DFT results

Compound	Symmetry	Functional	net magnetic moment μ [μ_B/atom]
LiCaSbSiO6	P4_2/n	r2SCAN	0.00
LiMgCuGa	F-43m	PBEsol	0.00
Sc3ZrN4	R-3m	r2SCAN	0.00
corundum-type Ti2O3	R-3c	r2SCAN	0.00
Te4S	P3221	r2SCAN+rVV10	0.00
KVWO6	Pnma	r2SCAN	0.00
LaTcO5	I4_1/amd	r2SCAN	0.00
Hf2SnB2	R-3m	rev-vdW-DF2	0.00